compound, symmetry, case, theory, remark, result
"clean Si(001)-2x1, one subsurface C just under the site", -, "reaction PH3(g) → PH2* + H* (dissociative adsorption) at the two atoms of one dimer (bare Si and bare Si), lateral cell area of 2.36 nm²", r²SCAN+rVV10, -, "ZPE contribution to the saddle-point energy relative to the separated reactants 0.00 eV; ZPE contribution to the overall reaction energy, from the separated reactants to the product 0.06 eV"
amorphous Ga-Zn oxide (Ga:Zn = 5:1), -, "O atom (bonded to 2 Ga and 1 Zn; 3.02 Å from the defect) at an O vacancy (charge 0; the missing O was bonded to 3 Ga; nearest metals Ga at 1.5 Å, Ga at 1.6 Å, Ga at 2.2 Å, Ga at 3.4 Å and Ga at 3.7 Å)", r2SCAN, not checked against measurements; a learned potential made the glass; with the core hole its sign may differ, "initial-state O 1s core-level binding energy shift relative to the O average in the defect-free film 0.03 eV; O 1s BE shift (initial state only, same atom, defective minus pristine) -0.08 eV"
vitreous Si4O5N2, -, "reaction Si-N + HF → Si-F + H-N of one molecule with one Si-N bond, N bound to 3 Si is displaced from Si with 2 O and 2 N ligands, at a single representative 1.73 Å bond forming Si–N–Si angles of 107° and 129°", PBE0-D3(BJ) on r²SCAN+rVV10 geometries, the same calculation in r2SCAN+rVV10 missed its lab check on reaction energies; a learned potential made the glass; the attacked bond doesn't fully break, reaction energy relative to the gas-phase molecule and the pristine glass (negative = exothermic) 0.40 eV
isolated system of one neutral aluminum atom and one neutral iridium atom, -, "lowest state found, head-on (180° c.m. scattering), c.m. energies", scalar-relativistic r²SCAN, not checked against measurements, classical turning point at 300 eV 0.792 angstrom; classical turning point at 1000 eV 0.560 angstrom; classical turning point at 3000 eV 0.3904 angstrom
Cu solute at the Σ17 (530)[001] symmetrical tilt GB in bcc Mo, -, one impurity atom per 0.87 nm², PBEsol, the same calculation in r2SCAN missed its lab check, "E_seg at the most favorable segregation site, relative to a substitutional site in bulk Mo (negative if bound) -0.80 eV"
quartz (SiO2), P3_221, "Se-for-O substitution (Se_O), charge -1, spin 1/2, about C1 symmetry, nucleus: O with 2 Si at 1.60 to 1.69 Å, 1.69 Å from the atom with the most spin", DD-PBE0 on HSE06 geometries, this charge is never the stable one, isotropic hyperfine parameter a for ¹⁷O -105 MHz; uniaxial hyperfine constant b of the oxygen-17 nucleus (A∥ = a + 2b) -17.9 MHz; ¹⁷O quadrupole coupling constant -4.28 MHz; site spin magnetisation (Voronoi-cell integration) 0.118 electrons
B2H6 on non-crystalline Al2O3 with 7.2 F per nm², -, "adsorbed without dissociation, 0.90/nm²", HSE06-D3//r²SCAN+rVV10, "not checked against measurements; one small patch, and a learned potential made the glass; the surface is metastable, as it has a lower form", adsorbate binding energy Eb (more negative = stronger binding) -0.58 eV
HfCl4 on clean Au(111), -, "adsorbed without dissociation, 0.86/nm²", r²SCAN+rVV10, the real surface's reconstruction is left out, "total Bader charge summed over the adsorbate atoms, net of nuclear charge 0.03 e; change in surface work function due to the adsorbate 0.57 eV"
amorphous indium gallium oxide with an atomic In:Ga ratio of 2:1, -, "In atom (bonded to 6 O; 2.52 Å from the defect) at an O vacancy holding two H (charge +2; as one H on metal and a hydroxyl; the missing O was bonded to 3 In and 1 Ga; nearest metals In at 2.1 Å, Ga at 2.1 Å, In at 2.4 Å, In at 2.6 Å and In at 3.3 Å)", LAK on r²SCAN geometries, "such values missed their lab check, which had only other elements; a learned potential made the glass", ¹¹⁵In C_Q 107 MHz
Ruddlesden-Popper Sr3Ti2O7 with 1 Ba for Sr in 2 formula units, -, "stress-free, space group Cmmm, the ideal Ruddlesden-Popper cell's axes a ≤ b, single domain at 0 K and fixed strain", LDA, the same calculation in r2SCAN+rVV10 missed its lab check, dielectric constant along b between fields of ±1 MV/cm 112; induced dipole moment per unit volume along b in a 1 MV/cm field 9.85 μC/cm2; energy-storage density W at E = 1 MV/cm (E ∥ b) 4.58 J/cm³
amorphous-phase InGaZnO4, -, "O atom (neighbours Zn at 1.89 Å (which has 4 O), Zn at 2.03 Å (4 O), Zn at 2.04 Å (3 O), In at 2.45 Å (6 O); 2.59 Å from the defect) at an O vacancy (charge 0; the missing O was bonded to 1 In and 3 Zn; nearest metals Zn at 1.6 Å, Zn at 1.8 Å, In at 1.9 Å, Zn at 2.5 Å and Ga at 3.3 Å), spectral broadening 1 eV, measured ZnO peak used as the energy calibration standard", r²SCAN with half a core hole, not checked against measurements; a learned potential made the glass, oxygen K-edge photoabsorption cross section at peak 1 of 2 1.06 Mb; oxygen K-edge photoabsorption cross section at peak 2 of 2 0.94 Mb
"bare, unpassivated (-111) surface of the monoclinic polymorph of HfO2", -, "surface Hf atom (bonded to 6 O, and to O of the adsorbate; 1.1 Å below the adsorbate-free surface's top heavy atom) beside the adsorbed product of the step MoO2Cl2 → MoO2Cl* + Cl*, adsorbate coverage of 0.76 per nm²", PBEsol ΔSCF on r²SCAN+rVV10 geometries, "its lab check passed, but had no case like this; its calibration, in a metal, may not carry over; the product may have lower forms; less sure for a transition metal in a compound", "Hf 4f7/2 binding energy (referenced to the vacuum level of the adsorbate-free surface, calibrated to one measured line) 21.13 eV"
product adduct in the gas-phase ligand-exchange reaction of RhF6 with AlCl3 to give RhClF5 and AlCl2F, -, quartet state, ωB97X-D3(BJ), -, r(Al–F) for the bond made in the reaction 1.64 angstrom; MBO(Al–F) for the bond formed during the reaction 1.17
wurtzite BeO with 41.7% Mg on the cation sublattice, -, "relaxed lattice parameters and positions (zero stress), one Be28Mg20O48 SQS, no configurational averaging", r²SCAN+rVV10, not checked against measurements, "longitudinal bulk acoustic wave velocity along the c axis, open circuit 9.49 km s⁻¹"
a-In–Ga–Zn–O with cation ratio In:Ga:Zn = 3:1:2, -, "Ga atom (neighbours O at 1.85, 1.91, 1.96, 1.98 and 2.00 Å; nearest metal Zn at 2.95 Å; 2.64 Å from the defect) at interstitial H (charge +1; as a hydroxyl; nearest metals Zn at 2.4 Å, In at 2.5 Å, Ga at 2.6 Å, Ga at 2.9 Å and In at 2.9 Å)", LAK on r²SCAN geometries, "such values missed their lab check; a learned potential made the glass; includes a lasting rearrangement of the glass; the sign means little, as η is near 1", quadrupole interaction constant C_Q of the ⁷¹Ga nucleus 8.3 MHz; η (EFG) 0.99
CHCC(O)CHCCC(ads) on Ir(211), -, -, rev-vdW-DF2, -, "shortest C-Ir distance (adsorbate C, surface Ir) 2.01 angstrom; longest intra-adsorbate C-C bond length 1.52 angstrom; d(C–O) in the adsorbate 1.22 angstrom"
*CH3OH → *CH3O + *H on CoSi2(111) (Si-terminated), -, -, r²SCAN+rVV10//rev-vdW-DF2, not checked against measurements, "surface reaction energy ΔE, each adsorbate in its own cell -0.77 eV"
clean TiN(100), -, "reaction RuO4 → RuO3* + O* at a full inhibitor layer of trichloro(propyl)silane (bound by Si(nPr)Cl3 → SiC3H7Cl2* + Cl*; 1.7 per nm²), slab cell with a surface area of 1.78 nm²", rev-vdW-DF2//r²SCAN+rVV10, not checked against measurements; its electronic state is in doubt, "apparent barrier (transition state vs. separated reactants) -3.51 eV; reaction barrier from the adsorbed state 1.58 eV; TS energy on the inhibited surface relative to that on the uninhibited surface, each at its best site 2.11 eV; ΔE, separated reactants → adsorbed products -3.81 eV"
amorphous indium zinc oxide with an atomic In:Zn ratio of 5:1, -, "O atom (bonded to 2 In and 1 Zn; 3.03 Å from the defect) at an O vacancy holding one H (charge +1; as H on metal; the missing O was bonded to 4 In and 1 Zn; nearest metals Zn at 1.9 Å, In at 2.4 Å, In at 2.6 Å, In at 2.8 Å and In at 2.8 Å)", HSE06 on r²SCAN geometries, such values missed their lab check; a learned potential made the glass, oxygen-17 quadrupolar coupling C_Q 5.26 MHz
reaction Ru(EtCp)* + O* → Ru(cyclo[C(CHCH3)CHCHCHCH])* + OH* on Ru(0001), -, -, harmonic transition-state theory on r²SCAN+rVV10//rev-vdW-DF2, "the same calculation in rev-vdW-DF2 missed its lab check on barriers; the barrier may be too low, as DFT didn't follow the whole path", "log₁₀(k1/s⁻¹), forward step, per site with θ = 1 for each adsorbed reactant, T = 200 °C -3.2; log₁₀(k1/s⁻¹), forward step, per site with θ = 1 for each adsorbed reactant, T = 300 °C -0.4; log₁₀(k1/s⁻¹), forward step, per site with θ = 1 for each adsorbed reactant, T = 400 °C 1.5; log10 of the reverse reaction rate per site in s⁻¹ at unit coverages and 300 °C 4.7"
the gas-phase dissociative ionization e⁻ + ZnCl2(SMe2) → ZnCl(SMe2) + Cl⁺ + 2 e⁻, -, -, PBE0-D3(BJ)//ωB97X-D3(BJ), not checked against measurements, reaction threshold energy from thermochemistry at 0 K 17.50 eV
gas-phase reaction TaF5(NH2Me) → TaF5 + MeNH2, -, -, ωB97M(2)//PBE0-D3(BJ), not checked against measurements, bond dissociation enthalpy at 298 K 146.9 kJ mol⁻¹
alpha-SnO, P4/nmm, "Na interstitial (Na_i), μi = μi(pure element) for every species", rev-vdW-DF2 with HSE06 band edges, an unsure finite-size correction; a lower state may be missing; not checked against measurements, defect formation energy at mid-gap 1.24 eV; thermodynamically stable charge state at EF = E_VBM + Eg/2 1 e
zinc-blende GaAs, F-43m, "B on Ga's site, charge 0, Td symmetry", RPBE at r²SCAN's lattice, -, "average B–As bond length (4 bonds of the defect B, 64-site supercell, single k-point) 2.163 angstrom"